Simulation summary

Calculations on a film, in (010) orientation, of Ru3Ga2Al (about 13 Å thick ({110} on the underlying cubic axes)) with PBEsol yield a density of states within about 0.2 eV of the Fermi level of 1.015 states/eV per atom.
Calculations on neutral V_W in Ta5WAl2C4 in P-3m1, No. 164 (48-atom cell, from the pure elements) with HSE06 (remark: doubtful: it includes the strain energy of another functional's geometry) yield a formation energy of 1.1 eV.